First-principles data

Crystal  Case  Functional  Remark  Result
solid MoSn(tBu)2(C5H5)(Me)(CO)3  molecular crystal, space group C2/c, 4 formula units per primitive cell  r2SCAN-D4//rev-vdW-DF2  the same calculation in rev-vdW-DF2 missed its lab check on differences between like compounds  static-lattice sublimation energy 111.9 kJ mol⁻¹; ΔH_subl at 298 K (est., static energy less 2RT) 106.9 kJ mol⁻¹; D4 term of the sublimation energy excluding zero-point and thermal effects 72.2 kJ mol⁻¹
sublimation 1/3 Al3(CH2SiMe3)6H3(s) → AlC8H23Si2(g) (CH2SiMe3 has SMILES C[Si](C)(C)[CH2-])  molecular crystal, space group P21/c, 4 formula units per primitive cell, an ordered model of a disordered crystal  r2SCAN-D4//rev-vdW-DF2  the same calculation in rev-vdW-DF2 missed its lab check on differences between like compounds  static-lattice sublimation energy 147.0 kJ mol⁻¹; ΔH_subl at 298 K (est., static energy less 2RT) 142.1 kJ mol⁻¹
solid Zr(C16H29Si)(C7H7) (C16H29Si has SMILES Cc1c(C(C)C)c(C(C)C)c(C)[c-]1[Si](C)(C)C, C7H7 has SMILES C1=CC=C[CH-]C=C1)  molecular crystal, space group Cmce, 4 formula units per primitive cell  PBE0-D4//rev-vdW-DF2  the same calculation in rev-vdW-DF2 missed its lab check on differences between like compounds  static-lattice sublimation energy 112.8 kJ mol⁻¹; ΔH_subl at 298 K (est., static energy less 2RT) 107.9 kJ mol⁻¹; D4 term of the sublimation energy excluding zero-point and thermal effects 135.8 kJ mol⁻¹
solid Fe(C8H10O4)(CO)3 (C8H10O4 has SMILES C=C(C(=C)C(=O)OC)C(=O)OC)  molecular crystal, space group P21/c, 4 formula units per primitive cell  r2SCAN-D4//rev-vdW-DF2  the same calculation in rev-vdW-DF2 missed its lab check on differences between like compounds  static-lattice sublimation energy 107.2 kJ mol⁻¹; enthalpy of sublimation at 298 K 101.1 kJ mol⁻¹; D4 term of the sublimation energy excluding zero-point and thermal effects 56.9 kJ mol⁻¹
solid Bi2(Et)4Te  molecular crystal, space group P43212, 4 formula units per primitive cell  r2SCAN-D4//rev-vdW-DF2  the same calculation in rev-vdW-DF2 missed its lab check on differences between like compounds  static-lattice sublimation energy 126.6 kJ mol⁻¹; enthalpy of sublimation at 298 K 123.1 kJ mol⁻¹; D4 term of the sublimation energy excluding zero-point and thermal effects 65.8 kJ mol⁻¹
solid Fe(C10H14O2)(CO)3 (C10H14O2 has SMILES CC(=O)OC1=CC(C)(C)CC=C1)  molecular crystal, space group P-1, 2 formula units per primitive cell  r2SCAN-D4//rev-vdW-DF2  the same calculation in rev-vdW-DF2 missed its lab check on differences between like compounds  static-lattice sublimation energy 99.1 kJ mol⁻¹; enthalpy of sublimation at 298 K 93.7 kJ mol⁻¹; D4 term of the sublimation energy excluding zero-point and thermal effects 60.5 kJ mol⁻¹
solid Zr(C15H39N4Si3)(Me) (C15H39N4Si3 has SMILES C[Si](C)(C)[N-]CCN(CC[N-][Si](C)(C)C)CC[N-][Si](C)(C)C)  molecular crystal, space group Pbca, 8 formula units per primitive cell  r2SCAN-D4//rev-vdW-DF2  the same calculation in rev-vdW-DF2 missed its lab check on differences between like compounds  static-lattice sublimation energy 106.2 kJ mol⁻¹; ΔH_subl at 298 K (est., static energy less 2RT) 101.3 kJ mol⁻¹; D4 term of the sublimation energy excluding zero-point and thermal effects 81.2 kJ mol⁻¹
solid Ga(C19H36N3)Cl2 (C19H36N3 has SMILES CC(C)N(C(=NC1CCCCC1)[N-]C1CCCCC1)C(C)C)  molecular crystal, space group C2/c, 2 formula units per primitive cell, hypothetical packing copied from the Al analogue  PBE0-D4//rev-vdW-DF2  the same calculation in rev-vdW-DF2 missed its lab check on differences between like compounds  static-lattice sublimation energy 138.3 kJ mol⁻¹; ΔH_subl at 298 K (est., static energy less 2RT) 133.3 kJ mol⁻¹; D4 term of the sublimation energy excluding zero-point and thermal effects 136.5 kJ mol⁻¹
sublimation Zn2(C17H32N3)2(Et)2(s) → Zn2(C17H32N3)2(Et)2(g) (C17H32N3 has SMILES CCN(CC)C(=NC1CCCCC1)[N-]C1CCCCC1)  molecular crystal, space group P-1  PBE0-D4//rev-vdW-DF2  the same calculation in rev-vdW-DF2 missed its lab check on differences between like compounds  static-lattice sublimation energy 162.3 kJ mol⁻¹; enthalpy of sublimation at 298 K 159.9 kJ mol⁻¹; D4 term of the sublimation energy excluding zero-point and thermal effects 202.2 kJ mol⁻¹
solid Gd(C11H21Si2)3 (C11H21Si2 has SMILES C[Si](C)(C)c1cc[c-]([Si](C)(C)C)c1)  molecular crystal, space group P21/c, 4 formula units per primitive cell, hypothetical packing copied from the Y analogue  PBE0-D4//rev-vdW-DF2  the same calculation in rev-vdW-DF2 missed its lab check on differences between like compounds  static-lattice sublimation energy 153.8 kJ mol⁻¹; ΔH_subl at 298 K (est., static energy less 2RT) 148.8 kJ mol⁻¹; D4 term of the sublimation energy excluding zero-point and thermal effects 192.5 kJ mol⁻¹
Fe(C11H16N)2 in the solid state  molecular crystal, space group P21212, 2 formula units per primitive cell  r2SCAN+rVV10//rev-vdW-DF2  the same calculation in rev-vdW-DF2 missed its lab check on differences between like compounds  static-lattice sublimation energy 140.7 kJ mol⁻¹; enthalpy of sublimation at 298 K 137.2 kJ mol⁻¹
solid Ti(C9H16NO2)2(NEt2)2 (C9H16NO2 has SMILES COCCCN=C(C)C=C(C)[O-])  molecular crystal, space group C2/c, 2 formula units per primitive cell, hypothetical packing copied from the Zr analogue  r2SCAN-D4//rev-vdW-DF2  the same calculation in rev-vdW-DF2 missed its lab check on differences between like compounds  static-lattice sublimation energy 141.8 kJ mol⁻¹; ΔH_subl at 298 K (est., static energy less 2RT) 136.8 kJ mol⁻¹; D4 term of the sublimation energy excluding zero-point and thermal effects 101.9 kJ mol⁻¹
solid Mn2(C8H6)(CO)6 (C8H6 has SMILES C1=CC2=CC=CC2=C1)  molecular crystal, space group P-1, 1 formula unit per primitive cell  rev-vdW-DF2  this method missed its lab check on differences between like compounds; this functional's sublimation energies depend on the pseudopotentials  static-lattice sublimation energy 124.7 kJ mol⁻¹; enthalpy of sublimation at 298 K 118.8 kJ mol⁻¹; ΔE (crystal → unrelaxed gas-phase molecules) 130.2 kJ mol⁻¹; conformational energy change from the in-crystal to the relaxed gas-phase geometry -5.6 kJ mol⁻¹
solid Mo(C5H8N2)(CO)5 (C5H8N2 has SMILES Cn1[c-][n+](C)cc1)  molecular crystal, space group Cc, 4 formula units per primitive cell, hypothetical packing copied from the Cr analogue  r2SCAN-D4//rev-vdW-DF2  the same calculation in rev-vdW-DF2 missed its lab check on differences between like compounds  static-lattice sublimation energy 106.9 kJ mol⁻¹; enthalpy of sublimation at 298 K 101.4 kJ mol⁻¹; D4 term of the sublimation energy excluding zero-point and thermal effects 59.6 kJ mol⁻¹
the sublimation BeCl2(s) → BeCl2(g)  framework structure, space group I41/acd, 16 formula units per primitive cell  r2SCAN-D4//rev-vdW-DF2  the same calculation in rev-vdW-DF2 missed its lab check on differences between like compounds  static-lattice sublimation energy 132.7 kJ mol⁻¹; enthalpy of sublimation at 298 K 129.6 kJ mol⁻¹; D4 term of the sublimation energy excluding zero-point and thermal effects 18.6 kJ mol⁻¹
the sublimation 1/2 In2(CH2SiMe3)4(dmae)2(s) → InC12H32NOSi2(g) (CH2SiMe3 has SMILES C[Si](C)(C)[CH2-])  molecular crystal, space group C2/c, 2 formula units per primitive cell  r2SCAN+rVV10//rev-vdW-DF2  the same calculation in rev-vdW-DF2 missed its lab check on differences between like compounds  static-lattice sublimation energy 161.0 kJ mol⁻¹; ΔH_subl at 298 K (est., static energy less 2RT) 156.1 kJ mol⁻¹
solid C12H28GeN2S2Se (SMILES CN(C)CC(C)(C)[S][Ge]1([Se-])[S]C(C)(C)C[N+]1(C)C)  molecular crystal, space group P21/c, 4 formula units per primitive cell  r2SCAN-D4//rev-vdW-DF2  the same calculation in rev-vdW-DF2 missed its lab check on differences between like compounds  static-lattice sublimation energy 127.1 kJ mol⁻¹; ΔH_subl at 298 K (est., static energy less 2RT) 122.1 kJ mol⁻¹; D4 term of the sublimation energy excluding zero-point and thermal effects 75.6 kJ mol⁻¹
solid Ga(C9H16NO2)3 (C9H16NO2 has SMILES CCOCCN=C(C)C=C(C)[O-])  molecular crystal, space group P21/c, 4 formula units per primitive cell  r2SCAN-D4//rev-vdW-DF2  the same calculation in rev-vdW-DF2 missed its lab check on differences between like compounds  static-lattice sublimation energy 153.5 kJ mol⁻¹; ΔH_subl at 298 K (est., static energy less 2RT) 148.6 kJ mol⁻¹; D4 term of the sublimation energy excluding zero-point and thermal effects 105.4 kJ mol⁻¹
sublimation 1/2 Zr2(hmds)2(NMe2)4Cl2(s) → ZrC10ClH30N3Si2(g)  molecular crystal, space group C2/c, 2 formula units per primitive cell  rev-vdW-DF2  this method missed its lab check on differences between like compounds; this functional's sublimation energies depend on the pseudopotentials  static-lattice sublimation energy 124.6 kJ mol⁻¹; ΔH_subl at 298 K (est., static energy less 2RT) 119.6 kJ mol⁻¹
solid AlBi(tBu)3(Et)3  molecular crystal, space group P21/c, 4 formula units per primitive cell  r2SCAN+rVV10//rev-vdW-DF2  the same calculation in rev-vdW-DF2 missed its lab check on differences between like compounds  static-lattice sublimation energy 128.1 kJ mol⁻¹; ΔH_subl at 298 K (est., static energy less 2RT) 123.1 kJ mol⁻¹
solid Ta(C15H28N3)2(C3H9NSi)(NMe2) (C15H28N3 has SMILES CN(C)C(=NC1CCCCC1)[N-]C1CCCCC1, C3H9NSi has SMILES C[Si](C)(C)[N-2])  molecular crystal, space group P21/c, 4 formula units per primitive cell  rev-vdW-DF2  this method missed its lab check on differences between like compounds; this functional's sublimation energies depend on the pseudopotentials  static-lattice sublimation energy 190.1 kJ mol⁻¹; ΔH_subl at 298 K (est., static energy less 2RT) 185.2 kJ mol⁻¹; ΔE (crystal → unrelaxed gas-phase molecules) 201.9 kJ mol⁻¹; conformational energy change from the in-crystal to the relaxed gas-phase geometry -11.7 kJ mol⁻¹
solid Cr(C6H5Cl)(CO)3 (C6H5Cl has SMILES Clc1ccccc1)  molecular crystal, space group P212121, 4 formula units per primitive cell  rev-vdW-DF2  this method missed its lab check on differences between like compounds; this functional's sublimation energies depend on the pseudopotentials  static-lattice sublimation energy 106.4 kJ mol⁻¹; enthalpy of sublimation at 298 K 100.4 kJ mol⁻¹; ΔE (crystal → unrelaxed gas-phase molecules) 108.4 kJ mol⁻¹; conformational energy change from the in-crystal to the relaxed gas-phase geometry -2.0 kJ mol⁻¹
solid Ce(C13H32N3Si2)2(C6H16NSi) (C13H32N3Si2 has SMILES CC(C)N=C([N-]C(C)C)N([Si](C)(C)C)[Si](C)(C)C, C6H16NSi has SMILES CC(C)[N-][Si](C)(C)C)  molecular crystal, space group P21/c, 4 formula units per primitive cell  r2SCAN+rVV10//rev-vdW-DF2  the same calculation in rev-vdW-DF2 missed its lab check on differences between like compounds  static-lattice sublimation energy 179.0 kJ mol⁻¹; ΔH_subl at 298 K (est., static energy less 2RT) 174.0 kJ mol⁻¹
solid Fe(C11H11ClSi) (C11H11ClSi has SMILES C[Si](Cl)(c1ccc[cH-]1)c1ccc[cH-]1)  molecular crystal, space group Cc, 2 formula units per primitive cell  r2SCAN-D4//rev-vdW-DF2  the same calculation in rev-vdW-DF2 missed its lab check on differences between like compounds  static-lattice sublimation energy 89.2 kJ mol⁻¹; enthalpy of sublimation at 298 K 84.3 kJ mol⁻¹; D4 term of the sublimation energy excluding zero-point and thermal effects 56.1 kJ mol⁻¹